DFT results

Q: What does r2SCAN give for am-Pd₇₈Cu₆Si₁₆ (spin-restricted, neighbours counted up to 0.45 Å beyond the summed covalent radii) (remark: a learned potential made the glass)?
A: The mean number of Cu neighbours of Cu is 0.56, the mean number of Pd neighbours of Cu is 9.44, the mean number of Si neighbours of Cu is 0.50, the mean number of Cu neighbours of Pd is 0.73, the mean number of Pd neighbours of Pd is 9.53 and the mean number of Si neighbours of Pd is 1.67.